Simulation summary

HSE06 hybrid DFT run on alpha-gallium nitride, Mo in an interstitial position (Moᵢ), charge +2, spin 1, about Cs symmetry finished: net spin on all the Ga atoms = 0.12 electrons, net spin on all the Mo atoms = 1.47 electrons, net spin on all the N atoms = 0.41 electrons